Simulation summary

When the reaction CH3C(CH2)(CH3)N* → CH3C(CH2)CH3* + N* on Mo(321) is calculated with harmonic transition-state theory on optB88-vdW//rev-vdW-DF2 (remark: the same calculation in rev-vdW-DF2 missed its lab check on barriers), the log10 kf(200 °C) in s⁻¹ is 4.4, the log10 kf(300 °C) in s⁻¹ is 6.0, the log10 kf(400 °C) in s⁻¹ is 7.2 and the 300 °C reverse rate constant per site at unit coverages, log10(k/s⁻¹) is 3.0.